First-principles data

1. amorphous phase of InGaZnO₄ (3 K/ps quench), Ga atom (bonded to 4 O; 1.95 Å from the defect) at an O vacancy (charge +2; the missing O was bonded to 2 Ga and 1 Zn; nearest metals Ga at 1.9 Å, Ga at 2.0 Å, Zn at 2.7 Å, Zn at 2.8 Å and Zn at 3.2 Å): HSE06 on r2SCAN geometries (remark: such values missed their lab check; a learned potential made the glass) ⁷¹Ga QCC (C_Q) 17.5 MHz
2. gaseous SiCl3(NH2), name: aminotrichlorosilane: ωB97X-D3(BJ) length of the shortest bond between central Si and ligand Cl 2.028 Å, maximum centre-to-ligand Si–Cl distance 2.039 Å, distance between the silicon and nitrogen atoms 1.685 Å, min ∠Cl-Si-Cl 107 deg, largest angle subtended at Si by two Cl atoms 111 deg, smallest Cl–Si–N bond angle 108 deg
3. wurtzite CdSe (P63mc), interstitial Mg: r2SCAN+rVV10 QTAIM charge of the Mg atom with the defect in the +2 charge state 1.68 e
4. breaking of the B-O bond of [BF₂(OH)-OH]⁻ with HF as the aqueous etchant, extra explicit waters: 3, etchant: 1 M, mechanism: direct (no adduct), path: alternative to the lowest found: ωB97M-V/SMD//B3LYP-D4 (remark: this method missed its lab check) ΔG‡ at 25 °C (maximum rise in G from the reactants or any prior minimum) 69.3 kJ/mol